At the PBEsol ΔSCF on r2SCAN+rVV10 geometries level, a surface Zr atom (bonded to 6 O, and to N of the adsorbate; 1.2 Å below the adsorbate-free surface's top heavy atom) beside the adsorbed product of the step O-Zr(C5H5)(NMe2)2* → O-Zr(C5H5)(NMeCH2)* + HNMe2 (earlier: ZrCp(NMe2)3 binds at O-H and loses NMe2 as HNMe2) on hydroxyl-covered monoclinic ZrO2(-111) with a bridging OH density of 4.5 × 10¹⁴ cm⁻² (surface concentration Γ = 0.75 nm⁻²) (remark: its lab check passed, but had no case like this; its calibration, in a metal, may not carry over; the product may have lower forms; less sure, as electrons probably drifted into a level that the hole pulls down; less sure for a transition metal in a compound) shows a core-level Zr 3d5/2 binding energy (from the vacuum level of the adsorbate-free surface, calibrated to one measured line) of 185.79 eV.